DFT results

| Compound | System | Theory | Remark | Result |
|---|---|---|---|---|
| amorphous InGaZnO$_4$ (a-InGaZnO$_4$) | O atom (bonded to 1 In, 2 Ga and 1 Zn; 3.98 Å from the defect) at interstitial H (charge -1; as a hydroxyl; nearest metals Ga at 2.4 Å, In at 2.6 Å, Ga at 2.7 Å, Zn at 2.8 Å and In at 3.3 Å) | LAK on r2SCAN geometries | such values missed their lab check; a learned potential made the glass; it may ionize in a larger cell; metals trap two of the electrons, and in HSE06 such forms are almost never as stable as charge +1 | ¹⁷O NMR quadrupolar coupling parameter C_Q -4.18 MHz |
| amorphous SiO2 with 4.1 OH per nm² | band of the umbrella of CH3 bonded to O (2 modes per cell) at the reacting site after the step O-H* + SiPh(OMe)3 → O-SiPh(OMe)2* + MeOH, 1.5 nm² cell | DFT (PBEsol) | not checked against measurements; one small patch, and a learned potential made the glass; the product may have lower forms | IR intensity per cell from the dynamic dipole normal to the surface 2.8 km/mol |